Compound; Case; Theory; Remark; Binding energy Eb of the aluminum 2p3/2 level with respect to the vacuum level of the surface without adsorbates (calibrated to one measured line) [eV]
pristine (0001) facet of α-phase Al2O3; "surface Al atom (bonded to 3 O, and to Cl of the adsorbate; 0.5 Å above the adsorbate-free surface's top heavy atom) beside reacted SiMe2Cl2 (split into C2H6ClSi (on O) and Cl (on Al)), coverage 0.73 per nm²"; PBEsol ΔSCF on r2SCAN+rVV10 geometries; "its lab check passed, but had no case like this; its calibration, in a metal, may not carry over; other products may be lower"; 77.82